Simulation summary

1. GaAgCuRuSc4 (R3m), (1,1) superlattice: PBEsol mean atomic volume 17.4 Å³ per atom
2. Ba4ZnCd intermetallic (P4/nmm), (2,2) superlattice: PET-OMAD-S (machine-learned potential) formation enthalpy -0.14 eV atom⁻¹
3. Fe2CoGe (F-43m): RPA@PBEsol (remark: doubtful: it includes the strain energy of another functional's geometry) formation enthalpy -0.15 eV atom⁻¹
4. Ge2AsP (Amm2), (3,3) superlattice: SOGGA formation enthalpy -0.01 eV atom⁻¹
5. PtAu5 (P4/mmm): r2SCAN mean atomic volume 17.2 Å³ per atom
6. NiTe (nickel telluride), ultrathin sheet, bilayer, one layer rotated by 180°, Te directly above Ni: r2SCAN+D3(BJ) work function 4.72 eV
7. SrCaAg2P2 (P-3m1): PBEsol mean atomic volume 21.4 Å³ per atom
8. BaAu2Ga2 (P4/nmm): MACE-MPA-0 (machine-learned potential) elastic stiffness constant C44 24.05 GPa, Poisson's ratio (Hill) 0.333, isotropic aggregate VP 2.974 km/s, S-wave velocity of the polycrystalline material 1.488 km/s, elastic Debye temperature θD 173.1 K
9. Hf2AgN (hafnium silver nitride) (P63/mmc): HSE06 mean atomic volume 16.2 Å³ per atom
10. GaAuCuLaGe (Imm2), (3,3) superlattice: PBEsol calculated bandgap energy 0.00 eV
11. SrMgCoGa2 intermetallic (P4/mmm): MACE-MPA-0 (machine-learned potential) elastic stiffness constant C44 15.61 GPa, ω_max(Γ) of the simulation cell 351.8 cm⁻¹, Poisson's ratio (Hill) 0.252, isotropic aggregate VP 4.509 km/s, S-wave velocity of the polycrystalline material 2.596 km/s, elastic Debye temperature θD 309.7 K
12. beta-CuRbC2: N12-SX optical transition energy (median) 5.801 eV